Computed values

[DFT-r2SCAN] Si substitution for W at the (114)[1-10] symmetric tilt GB in C11b-type WSi2, in place of an tungsten atom 2.5 Å from the boundary plane, one antisite atom per 0.82 nm² (remark: not checked against measurements): segregation energy relative to a substitutional site in bulk WSi2 (negative = favorable segregation) = -1.73 eV